We ran transition-state theory on HSE06-D3(BJ)//r2SCAN+rVV10 on pentanenitrile adsorbed on methylated a-SiO2 representing SiOCH, with surface densities of 2.8 nm⁻² for Si-CH3 and 1.4 nm⁻² for OH (1.45 nm² cell, gas at 10 Pa) (remark: not checked against measurements; one patch of a glass that a learned potential made; the slab may have a lower form) and found that its log10 θ_eq of the intact molecule at 250 °C, neglecting reactions is -4.6.
We ran RPBE//rev-vdW-DF2 on the surface reaction CH3NCH2_ads → CH3NCH_ads + H_ads on RhAl(110), Al/Rh termination (remark: not checked against measurements) and found that its reaction energy with each species adsorbed separately is -0.33 eV.
We ran DLPNO-CCSD(T)/CBS//B3LYP-D4 plus ωB97M-V/SMD solvation with no outer waters and a literature proton hydration energy on the ionization of the monoanion [WO2(C2H4NO2)(OH)2]⁻ to the dianion [WO3(C2H4NO2)(OH)]²⁻ and H⁺ in aqueous media (ligand, in any protonation state: glycinate) (remark: the same calculation in ωB97M-V/SMD missed its lab check; the method's mean absolute error on like measurements is 4.4 log units) and found that its ionisation constant pKa at 25 °C is 13.9.
When Al on In's site next to N on O's site in bixbyite In2O3 (space group Ia-3) (charge +1, on the In site with 6 O at 2.13 to 2.23 Å, atom: O with 1 N at 1.60 Å, 1 Al at 2.01 Å and 2 In at 2.38 to 2.40 Å, 1.6 Å from the defect) is calculated with PBEsol ΔSCF on r2SCAN geometries (remark: such values missed their lab check), the change in oxygen 1s binding energy from its perfect-crystal value is 1.55 eV.
We ran r2SCAN+rVV10 on a 5-layer stack of BN in Ab Ca Bc Ca Ab stacking (sites lettered from the bottom, anions in capitals) (remark: not checked against measurements) and found that its VBM relative to the vacuum level above (at 0.98 of the way from Γ to K) is -5.899 eV, its fraction of the VBM state localized on layer 1 from the bottom is 0.00 %, its fraction of the VBM state localized on layer 2 from the bottom is 3 %, its fraction of the VBM state localized on layer 3 from the bottom is 94 %, its fraction of the VBM state localized on layer 4 from the bottom is 3 % and its fraction of the VBM state localized on layer 5 from the bottom is 0.00 %.
When a free pair of neutral carbon and fluorine atoms (lowest electronic state found, head-on collision, by centre-of-mass energy) is calculated with scalar-relativistic MP2 (remark: not checked against measurements), the minimum internuclear distance at a collision energy of 1000 eV is 0.2289 Å and the minimum internuclear distance at a collision energy of 3000 eV is 0.1255 Å.
When a Si atom (bonded to 2 H and 2 Cl, and to N of the surface) of intact adsorbed SiH2Cl2 on Si(100)-(2×1) with every dimer capped by one NH2 and one H, the NH2 groups aligned on one side of the row (coverage 0.85 per nm²) is calculated with HSE06 ΔSCF on r2SCAN+rVV10 geometries (remark: its lab check passed, but had no case like this; at best metastable, as a reacted form is lower), the Si 2p3/2 BE (vs. E_vac of the adsorbate-free surface, one-point calibration to experiment) is 106.09 eV and the E_B(Si 2p3/2) − E_B(substrate Si 2p3/2) is 2.74 eV.
We ran PBE0-D3(BJ)//ωB97X-D3(BJ) on gaseous SeOF (name: fluorooxoselenium) (remark: this method's mean absolute error is over its lab check's limit) and found that its AEA is 1.66 eV.